Simulation summary

With optPBE-vdW, we obtain for Fe4Pt3Ni (C2/m, no. 12) a density of states within about 0.4 eV of the Fermi energy of 0.815 states/eV per atom, a near-EF spin polarization of -25.82 % and a maximum spin magnetic moment on a single atom of 2.764 Bohr magnetons. Calculations on Cd_Al in Ta2AlC MAX phase (1 in 8) with r2SCAN yield a density of states within about 0.4 eV of the Fermi energy of 0.302 states/eV per atom. Calculations on a neutral Te vacancy (site 4 of 4) in PtSeTe (P3m1) (36-atom cell) with TM yield a density of states within about 0.4 eV of the Fermi energy of 0.360 states/eV per atom. With PBEsol, we obtain for Fe12Si3Ge (Pm-3m) a density of states within about 0.4 eV of the Fermi energy of 0.925 states/eV per atom, a near-EF spin polarization of 12.96 %, a maximum spin magnetic moment on a single atom of 2.493 Bohr magnetons, a magnetocrystalline anisotropy energy (MAE, easy axis positive) of 0.000 meV/atom, a uniaxial magnetocrystalline anisotropy constant Ku (positive for easy axis) of 0.000 MJ/m³ and a μ_orb of the most magnetic element of 0.027 Bohr magnetons.